DFT results

| Formula | Functional | Theoretical min. direct gap [eV] |
|---|---|---|
| β-TeO3 | evGW0@PBEsol | 3.349 |